Relaxed structures from a DFT study of cleavage through a sheet of Al on Cu sites in the (111) plane of Cu (Fm-3m); 9.04 Al per nm² or 1 per 2 primitive cells of the plane, neutral cell, cut between atomic planes 2.06 Å apart

They can include metastable forms, forms that only their symmetry keeps from distorting, and reference structures, such as a clean host or a free molecule. Many lattices were held, and may come from another functional. Learned potentials proposed many of the starting structures, and made any amorphous part.

A slab (1 Al and 13 Cu atoms), relaxed in r2SCAN with the first 2 atoms held:
14
Lattice="2.5267 0 0 0 4.3764 0 0 0 24.9" pbc="T T F"
Cu 1.265 0.729 12.439
Cu 0.002 2.918 12.439
Cu 1.265 0.727 6.3
Cu 0.002 2.914 6.3
Cu 0.002 1.456 8.338
Cu 1.265 3.645 8.338
Cu 1.265 2.188 10.388
Cu 0.002 4.376 10.388
Cu 0.002 1.46 14.496
Cu 1.265 3.646 14.497
Cu 0.002 0.002 16.559
Cu 1.265 2.185 16.554
Cu 0.002 2.918 18.655
Al 1.265 0.73 18.764

A periodic cell of the crystal with a sheet of the guest (1 Al and 13 Cu atoms), relaxed in r2SCAN with its height free:
14
Lattice="2.5267 0 0 0 4.3764 0 -1.2634 0.7294 14.5603" pbc="T T T"
Cu 1.263 0.728 1.071
Cu 0 2.909 1.08
Cu 0 1.454 3.147
Cu 1.263 3.645 3.142
Cu 1.263 2.189 5.206
Cu 0 4.374 5.212
Cu 1.263 0.732 7.268
Cu 0 2.917 7.275
Cu 0 1.461 9.339
Cu 1.263 3.652 9.333
Cu 1.263 2.196 11.4
Cu 0 4.377 11.409
Al 1.263 0.729 13.52
Cu 0 2.918 13.52
